Simulation summary

[PBE] Ti3Co2NiSi3 (space group Amm2), Hf(Ti) (15-fold site), substituted fraction x = 1/12: DOS within ~0.4 eV of EF = 0.755 states/eV per atom
[PBE] FeNi2O4 (space group I41/amd), Ni(Fe)^{0}, supercell of 28 atoms (remark: doubtful: the cells may be in different spin or electronic states, so their differences needn't come from the stated change): DOS within ~0.4 eV of EF = 0.429 states/eV per atom, near-EF spin polarization = -73.16 %, net spin magnetisation per cell = 6.001 μB
[PBEsol] LaPd5 (space group P6/mmm), La(Pd)^{0} (6-fold site), supercell of 36 atoms: DOS within ~0.4 eV of EF = 0.627 states/eV per atom
[PBEsol] ordered GaAs0.5Sb0.5 (space group R3m), V(Sb)^{0} (site 1 of 2), supercell of 32 atoms: DOS within ~0.4 eV of EF = 0.135 states/eV per atom